According to r²SCAN, alpha-Sr2VO4 (I4/mmm) has a minimum plasma energy over polarizations of 0.38 eV, a principal plasma energy ratio ħω_p,mid/ħω_p,max of 1, an α_sol (flat surface) of 77 %, a daylight transmittance at a film thickness of 10 nm of 88 %, a localised surface plasmon Q factor (−ε_1/ε_2) for 633 nm light of 0.00 and a power reflection coefficient at 633 nm of 13 %.